Computed values

[PBEsol] Al2InGa3Sb6 (P31m, #157), cadmium at the gallium position, on 1 of 9 sublattice sites (remark: doubtful): ΔE_sub = 0.47 eV
[PBEsol] Nb2MoN3 (P-6m2, #187), carbon at the nitrogen position (next to 3 Mo and 3 Nb), on 1 of 12 sublattice sites: ΔE_sub = 0.59 eV
[optB86b-vdW] ordered Mg0.5Zn0.5O (P4/mmm, #123), aluminum at the magnesium position, on 1 of 8 sublattice sites (remark: doubtful: it includes the strain energy of another functional's geometry): ΔE_sub = 1.27 eV
[PBE+D3(BJ)] ZnCd3O4 (P-43m), Al substituting for Zn, 1 in 4 (remark: doubtful): ΔE_sub = -3.77 eV
[PBEsol] ThGa2 (I41/amd, #141), germanium at the gallium position, biaxial ε∥ = +1.6% on (001), doping level 1/20 (remark: doubtful): ΔE_sub = 0.18 eV
[PBE] ordered Zr0.5Ti0.5N (R-3m, #166), boron at the nitrogen position (next to 3 Ti and 3 Zr), on 1 of 16 sublattice sites: ΔE_sub = 2.26 eV
[PET-OMat-S (machine-learned potential)] cubic Laves phase NbCr2, titanium at the niobium position, on 1 of 8 sublattice sites: ΔE_sub = -0.41 eV
[PBEsol] ordered Hf0.2Ti0.8N (R-3m, #166), carbon at the nitrogen position (site 2 of 3), on 1 of 20 sublattice sites (remark: doubtful): ΔE_sub = 1.72 eV
[PET-OMAD-S (machine-learned potential)] TiTaSi2 (P-6m2, #187), niobium at the tantalum position, on 1 of 9 sublattice sites (remark: doubtful): ΔE_sub = -0.09 eV
[PBEsol] TiSi (Cmmm), Bi substituting for Si, 1 in 16: ΔE_sub = 2.16 eV
[PBE] ordered Ge0.2Si0.8 (C2/m, #12), gallium at the germanium position, on 1 of 6 sublattice sites: ΔE_sub = 0.53 eV
[PBE] Sn3S2Se4, gallium at the tin position (next to 3 S and 3 Se) in a sheet, on 1 of 9 sublattice sites: ΔE_sub = 0.65 eV
[MACE-MPA-0 (machine-learned potential)] GaSe, Fe substituting for Ga in a sheet, 1 in 18: ΔE_sub = 1.86 eV
[MACE-MPA-0 (machine-learned potential)] beta-trisilicon tetranitride, carbon at the nitrogen position (site 1 of 2), on 1 of 24 sublattice sites: ΔE_sub = 2.88 eV
[SevenNet-l3i5+D3(BJ) (machine-learned potential)] Ga2S2Te (I41md, #109), mercury at the gallium position, on 1 of 12 sublattice sites: ΔE_sub = 1.38 eV
[MACE-MPA-0 (machine-learned potential)] Ga3Al2P5 (Cm), S substituting for P (site 4 of 5), 1 in 15: ΔE_sub = -0.26 eV